First-principles data

MnSn2O6 [P42/mnm] by r2SCAN+U => formation enthalpy -1.89 eV/atom
PrHfSbO6(2-1-12) slab [P312] by r²SCAN => specific surface energy 1.18 J/m^2
La3Ni2B2N3 [I4/mmm], (114) surface, no spin by r²SCAN => specific surface energy 1.17 J/m^2
Mn3Fe [Immm] by r²SCAN => bulk modulus B 90 GPa
SrSnGeO5 [C2/c] by r²SCAN => formation enthalpy -2.29 eV/atom
CaLu2O4 [Pnma] by perturbation theory (r2SCAN) => electronic dielectric constant supplied to AMSET 4.0
BaMg2O3 [Immm] by r²SCAN => lattice contribution to the thermal conductivity at room temperature, maximized over direction (Boltzmann equation, r2SCAN functional) 11.16 W/mK
Ti4ZnBi2 [I4/mcm] by r²SCAN => bulk modulus B 79 GPa
Nb5Si4 [P4_12_12] by r²SCAN => volume per atom 15.8 A^3/atom
Nb9Mo7 [P4/mmm], spin-orbit: if heavy by phonons alone in r2SCAN, at 300 K => phonon-limited electrical resistivity at room temperature (r2SCAN, including any spin-orbit correction) 6.99 μΩ-cm, electron MFP at room temperature (r²SCAN, incl. SOC correction if any) 10.9 nm
eta carbide (Fe2C) by OFR2 => formation enthalpy 0.05 eV/atom [experiment: Fe2C (phase not stated): formation enthalpy 20.6 kJ/mol (298 K)]
Al2Sn4O10(O2) [P-1] by r2SCAN+rVV10 => lattice contribution to the thermal conductivity at room temperature, maximized over direction (Boltzmann equation, r2SCAN functional) 4.25 W/mK
InGeSe3 [R-3], temperature: 600, bands: hse06, carriers: electrons, doping: 19 by AMSET without the carriers' screening of phonons (r2SCAN's bands fitted to HSE06's, with spin-orbit coupling) => n-type Seebeck coefficient S (10¹⁹ cm⁻³, 600 K, AMSET) -172 μV/K, peak n-type thermoelectric power factor S²σ at 600 K from AMSET 6.2 μW/(cm K²), (S²σ)_max along the best-performing axis (n-type, T = 600 K, AMSET) 7.2 μW/(cm K²), AMSET peak σS² along the most favourable axis divided by σS² along the least favourable axis at equal n-type doping and 600 K 1.8, maximum n-type thermoelectric figure of merit at 600 K for an assumed κL 0.29
rocksalt BaO [Fm-3m] by r2SCANh => calculated smallest direct gap 3.11 eV, mass per unit volume 6.01 g/cm3, signed distance to the hull of all other phases (positive above) -520 meV/atom [experiment: smallest direct gap 3.98 eV (NaCl type, single crystal, 2 K, direct gap at X point), density 5.992 g/cm³]
Sn(PO4)(OH) [P-1] by r2SCANh => high-frequency dielectric constant 2.73, frequency of the softest optical mode at the Brillouin-zone center 70 cm-1, wavenumber of the highest vibrational mode at the Brillouin zone center with TO–LO splitting 3567 cm-1
Pr10Sb3Te3 [P-62m] by r2SCAN+rVV10 => formation enthalpy -1.23 eV/atom
ScInTe3 [R3m], temperature: 300 by r2SCAN+rVV10 => lattice contribution to the thermal conductivity at room temperature, maximized over direction (Boltzmann equation, r2SCAN functional) 5.59 W/mK, average lattice thermal conductivity κL at room temperature without isotope scattering (Boltzmann transport equation, r2SCAN) 4.22 W/mK, r2SCAN BTE 4ph share of heat-carrying phonon scattering at room temperature 11.5 %, phonon mean-free-path at a normalised accumulated thermal conductivity of 0.5 at room temperature (Peierls–Boltzmann equation, r²SCAN) 39.2 nm, lattice thermal conductivity κa at room temperature from r2SCAN BTE calculations 5.59 W/mK, b-axis lattice thermal conductivity at room temperature from the Boltzmann transport equation with r2SCAN 5.59 W/mK
BiTa3O9 [Pnma] by HSE => calculated band-gap energy 4.15 eV
Sc5Rh3 [P63/mcm] by r²SCAN => mass per unit volume 5.89 g/cm3, crystal binding energy relative to isolated atoms 5.34 eV/atom, total DOS at the Fermi energy 0.952 per eV per atom
FeCo5Ga2 [I4/mmm] by phonons alone in PBEsol, with the spins held in order, at 300 K => phonon-limited electron MFP at room temperature 19.0 nm, phonon contribution to the electrical resistivity at room temperature 8.34 μΩ-cm
HfTi2N3 [P-3m1], (01-13) surface by r²SCAN => specific surface energy 1.88 J/m^2
BaHg2Sn2 [C2/m] by r²SCAN => volume per atom 30.0 A^3/atom
Sr2La2O5 [Cmcm] by HSE => static relative permittivity 23.3
Mg5Ga2 [Ibam] by Meep, on r2SCAN => wire-grid extinction ratio (ER) at λ = 365 nm 28.1 dB, wire-grid polarizer transmittance at 365 nm 80 %
Ag3O [P-31m] by GGA-PBEsol => shear modulus of elasticity 33 GPa, Young's modulus of elasticity 90 GPa
AlSiTe3 [P-31m] by r2SCAN+D4 => vdW-corrected r2SCAN phonon thermal conductivity κph in the direction of best heat conduction at room temperature 6.5 W/mK
CuGeAsSe [Pca2_1], temperature: 300 by r²SCAN => c-axis phonon thermal conductivity κph at room temperature (Boltzmann transport equation, r²SCAN meta-GGA) 7.79 W/mK
Ba2NiUO6 [Fm-3m] by r2SCAN+U with the gap of HSE06, with independent particles => extinction coefficient k of the film at 248 nm 0.40, film RI at 248 nm 2.80
Sr4Cu2O7 [P21/c] by AMSET without the carriers' screening of phonons (r2SCAN's bands fitted to HSE06's, with spin-orbit coupling) => AMSET-calculated hole mobility μh at 600 K 1 cm²/(V s), peak thermoelectric power factor (PF) for holes calculated with AMSET at 600 K 1.6 μW/(cm K²), S (AMSET, p = 10¹⁹ cm⁻³, T = 600 K) 501 μV/K, figure of merit zT at 600 K and optimal hole doping, using an assumed value of κl 0.09, AMSET hole mobility along the second-best axis at 600 K 1 cm²/(V s), hole POP scattering rate at 600 K (undoped crystal) 355.5 per ps
Ba2Cu2O3 [C2/m] by r2SCANh => formation enthalpy -1.86 eV/atom
Tb2TeS2 [Pnma], temperature: 300 by HSE => largest principal value of the lattice thermal conductivity tensor at room temperature (HSE06, phonon BTE) 2.92 W/mK, mean lattice contribution to the thermal conductivity at room temperature with all elements monoisotopic (Boltzmann equation, HSE06) 2.00 W/mK, fraction of the scattering of heat-carrying phonons arising from four-phonon (4ph) processes in an HSE06 Boltzmann transport calculation at room temperature 7.4 %, phonon mean free path at 50% cumulative lattice thermal conductivity at room temperature (BTE, HSE06) 10.8 nm, lattice thermal conductivity along the a axis at room temperature from the Boltzmann transport equation with HSE06 1.43 W/mK, lattice thermal conductivity κb at room temperature from HSE06 BTE calculations 2.92 W/mK
CuBe2GaTe4 [I-4] by HSE => calculated band-gap energy 1.62 eV